rev-vdW-DF2 predicts that CH3C(O)CHCHC(CC)CC adsorbed on Ru(10-11) has a d_min(C–Ru), adsorbate C to surface Ru of 2.06 Å, a d_min(O–Ru), adsorbate O to surface Ru of 2.13 Å, a longest C–C bond in the adsorbed species of 1.51 Å and a r(C–O) within the adsorbate of 1.38 Å.